{"formula": "InMgYS₄", "sg": "Imma", "case": "temperature: 600 K", "xc": "r2SCAN meta-GGA", "cubic anharmonicity of the forces at classical thermal amplitudes as a percentage of the harmonic term": 29, "four-phonon percentage of the total scattering rate of heat-carrying phonons": 13, "off-diagonal contribution to lattice thermal conductivity in percent": 9}
{"formula": "I-copper tungsten sulfide", "sg": "I4̄2m", "case": "temperature: 600 K", "xc": "r²SCAN+rVV10", "cubic anharmonicity of the forces at classical thermal amplitudes as a percentage of the harmonic term": 23, "four-phonon percentage of the total scattering rate of heat-carrying phonons": 19, "off-diagonal contribution to lattice thermal conductivity in percent": 5}
{"formula": "Al₂BaTe₂Se₂", "sg": "Cccm", "case": "temperature: 300 K", "xc": "r²SCAN+rVV10", "cubic anharmonicity of the forces at classical thermal amplitudes as a percentage of the harmonic term": 19, "four-phonon percentage of the total scattering rate of heat-carrying phonons": 10, "off-diagonal contribution to lattice thermal conductivity in percent": 6}
{"formula": "ordered Ba₀.₅Sr₀.₅F₂", "sg": "P4/mmm", "case": "temperature: 300 K", "xc": "r2SCAN meta-GGA", "cubic anharmonicity of the forces at classical thermal amplitudes as a percentage of the harmonic term": 22, "four-phonon percentage of the total scattering rate of heat-carrying phonons": 9, "off-diagonal contribution to lattice thermal conductivity in percent": 4}
{"formula": "MnPtTeO6", "sg": "P-31c", "case": "at 600 K", "xc": "r²SCAN+U", "cubic anharmonicity of the forces at classical thermal amplitudes as a percentage of the harmonic term": 17, "four-phonon percentage of the total scattering rate of heat-carrying phonons": 8, "off-diagonal contribution to lattice thermal conductivity in percent": 6}
{"formula": "RuTa2O7F", "sg": "Cmmm", "case": "at 600 K", "xc": "r2SCAN meta-GGA", "cubic anharmonicity of the forces at classical thermal amplitudes as a percentage of the harmonic term": 18, "four-phonon percentage of the total scattering rate of heat-carrying phonons": 14, "off-diagonal contribution to lattice thermal conductivity in percent": 13}
{"formula": "O3-ScNaO₂", "sg": "R3̄m", "case": "temperature: 600 K", "xc": "r2SCAN meta-GGA", "cubic anharmonicity of the forces at classical thermal amplitudes as a percentage of the harmonic term": 22, "four-phonon percentage of the total scattering rate of heat-carrying phonons": 16, "off-diagonal contribution to lattice thermal conductivity in percent": 7}
{"formula": "Pd3As2S8", "sg": "P-3m1", "case": "at 600 K", "xc": "r²SCAN+rVV10", "cubic anharmonicity of the forces at classical thermal amplitudes as a percentage of the harmonic term": 26, "four-phonon percentage of the total scattering rate of heat-carrying phonons": 15, "off-diagonal contribution to lattice thermal conductivity in percent": 11}
{"formula": "Sn₂MgO₃", "sg": "Pnma", "case": "temperature: 300 K", "xc": "r2SCAN meta-GGA", "cubic anharmonicity of the forces at classical thermal amplitudes as a percentage of the harmonic term": 18, "four-phonon percentage of the total scattering rate of heat-carrying phonons": 10, "off-diagonal contribution to lattice thermal conductivity in percent": 9}
{"formula": "MgPSe₂S", "sg": "C2/m", "case": "temperature: 300 K", "xc": "r²SCAN+rVV10", "cubic anharmonicity of the forces at classical thermal amplitudes as a percentage of the harmonic term": 16, "four-phonon percentage of the total scattering rate of heat-carrying phonons": 6, "off-diagonal contribution to lattice thermal conductivity in percent": 2}
{"formula": "NiSrSi₂O₆", "sg": "C2/c", "case": "temperature: 300 K", "xc": "r²SCAN+U", "cubic anharmonicity of the forces at classical thermal amplitudes as a percentage of the harmonic term": 14, "four-phonon percentage of the total scattering rate of heat-carrying phonons": 6, "off-diagonal contribution to lattice thermal conductivity in percent": 7}
{"formula": "GaGd₃O₆", "sg": "Cmc2₁", "case": "temperature: 600 K", "xc": "r2SCAN meta-GGA", "cubic anharmonicity of the forces at classical thermal amplitudes as a percentage of the harmonic term": 23, "four-phonon percentage of the total scattering rate of heat-carrying phonons": 9, "off-diagonal contribution to lattice thermal conductivity in percent": 19}
{"formula": "MgGaAlTeSe3", "sg": "P1", "case": "at 600 K", "xc": "r²SCAN+rVV10", "cubic anharmonicity of the forces at classical thermal amplitudes as a percentage of the harmonic term": 26, "four-phonon percentage of the total scattering rate of heat-carrying phonons": 14, "off-diagonal contribution to lattice thermal conductivity in percent": 3}
{"formula": "cristobalite-type boron arsenate", "sg": "I4̄", "case": "temperature: 600 K", "xc": "r2SCAN meta-GGA", "cubic anharmonicity of the forces at classical thermal amplitudes as a percentage of the harmonic term": 18, "four-phonon percentage of the total scattering rate of heat-carrying phonons": 18, "off-diagonal contribution to lattice thermal conductivity in percent": 2}
{"formula": "dicalcium aluminosilicate", "sg": "P2₁", "case": "temperature: 300 K", "xc": "r2SCAN meta-GGA", "cubic anharmonicity of the forces at classical thermal amplitudes as a percentage of the harmonic term": 14, "four-phonon percentage of the total scattering rate of heat-carrying phonons": 19, "off-diagonal contribution to lattice thermal conductivity in percent": 37}
{"formula": "SnNi₂Ti₂Sb", "sg": "I4̄2d", "case": "temperature: 600 K", "xc": "r2SCAN meta-GGA", "cubic anharmonicity of the forces at classical thermal amplitudes as a percentage of the harmonic term": 22, "four-phonon percentage of the total scattering rate of heat-carrying phonons": 9, "off-diagonal contribution to lattice thermal conductivity in percent": 6}